Computed values

At the LAK on r2SCAN geometries level, an In atom (bonded to 5 O at 2.05 to 2.30 Å) in amorphous InGaZnO4 (cooled at 3 K/ps) (defect-free, quenched sample 8) (remark: such values missed their lab check, which had only other elements; a learned potential made the glass; the sign means little, as η is near 1) shows a quadrupole coupling C_Q of ¹¹⁵In of -299 MHz.